AlN (space group F-43m), antiphase boundary on (112), after sliding sideways from the ideal structure, mean of two inequivalent boundaries by r2SCAN (remark: not checked against measurements; the two boundaries charge each other, so it depends on their spacing) => fault energy 6711 mJ/m²
GaP (space group F-43m), antiphase boundary on (110), after sliding sideways from the ideal structure, under 2% tensile biaxial strain in the plane by PBEsol on r2SCAN geometries (remark: not checked against measurements) => fault energy 473 mJ/m²
indium(III) phosphide (space group P6_3mc, #186), inversion domain boundary of the type IDB* on (11-20) by PBEsol on r2SCAN geometries (remark: not checked against measurements) => fault energy 200 mJ/m²
boron nitride (space group P6_3mc, #186), I2 stacking fault on (0001) by r2SCAN => fault energy -236 mJ/m², fault energy before relaxation -220 mJ/m²
SiC (space group P63mc), double Shockley stacking fault (6,2) on (0001), 4H polytype, Zhdanov numbers counted towards the Si face, under 2% tensile biaxial strain in the plane by LDA on r2SCAN geometries (remark: not checked against measurements) => fault energy -2.9 mJ/m²
aluminum arsenide (space group F-43m, #216), coherent twin boundary on (111), a rotation twin, under 3% compressive strain along the plane's normal, counting the work against that constant stress by LDA on r2SCAN geometries (remark: not checked against measurements) => fault energy 12.5 mJ/m²